Computed values

When Li$_2$GeMoN$_4$ (I$\bar{4}$) is calculated with SOGGA, the average electron effective mass is 0.60 m0.
When PdCu$_6$Zn (P4/mmm) is calculated with LDA (VWN), the average DOS within approximately ±0.2 eV of the Fermi level is 0.301 states/eV per atom.